Simulation summary

We ran r²SCAN+rVV10 on a surface Ru atom (bonded to 6 Al and 4 Ru, and to W and Cl of the adsorbate; 0.2 Å above the adsorbate-free surface's top heavy atom; one of 2 alike) beside reacted WCl5 (split into Cl3W (on Al and Ru) and 2 × Cl (on Al and Ru)) on clean RuAl(110) (coverage 1.00 per nm²) (remark: other products may be lower) and found that its shortest Ru-Al bond distance is 2.57 angstrom, its distance from Ru to its farthest bonded Al neighbor is 2.76 angstrom, its smallest bond length d(Ru–Ru) is 2.90 angstrom, its maximum Ru–Ru bond length is 3.09 angstrom, its surface–adsorbate Ru–W bond length is 2.35 angstrom and its surface–adsorbate Ru–Cl bond length is 2.62 angstrom.